- trigonal calcium tin lead chloride CaSnPbCl6 (space group P312), +1.2% (0001) biaxial strain: PBEsol directionally averaged hole effective mass (harmonic mean) 0.831 m₀, energy difference ΔE with respect to the unstrained lattice 0.655 meV atom⁻¹, mean in-plane stress (negative in compression) 0.350 GPa
- orthorhombic barium lead zirconium oxide BaPbZr2O6 (space group Pmm2): PW91 (remark: doubtful) directionally averaged hole effective mass (harmonic mean) 1.681 m₀
- Na2MgSe2 (space group Ibam), +1.2% uniaxial strain along [001]: LDA (remark: doubtful) directionally averaged hole effective mass (harmonic mean) 0.525 m₀
- rhombohedral ordered Ba0.5Sr0.5HfO3 (space group R3m): revTPSS (remark: doubtful) directionally averaged hole effective mass (harmonic mean) 1.197 m₀
- WMoS2Se2 (space group P3m1): GLLB-SC directionally averaged hole effective mass (harmonic mean) 0.781 m₀
- SnPBr (space group P3m1): TPSS (remark: doubtful) directionally averaged hole effective mass (harmonic mean) 0.630 m₀
- LiNbO2 (space group P63/mmc), +2% biaxial strain in the (11-20) plane, other dimensions held: optB88-vdW directionally averaged hole effective mass (harmonic mean) 0.678 m₀
- beta-silicon nitride, at p = 15 GPa: PBEsol directionally averaged hole effective mass (harmonic mean) 0.976 m₀